a-InGaZnO4 at a low density of 5.24 g/cm³, O atom (bonded to 2 In and 1 Zn; 3.17 Å from the defect) at interstitial H (charge -1; as H on metal; nearest metals Ga at 1.6 Å, Zn at 2.4 Å, Zn at 2.4 Å, Zn at 2.8 Å and In at 3.0 Å)
functional: LAK on r2SCAN geometries
remark: such values missed their lab check; a learned potential made the glass; usually not the lowest form at this charge
quadrupole coupling C_Q of ¹⁷O: 3.99 MHz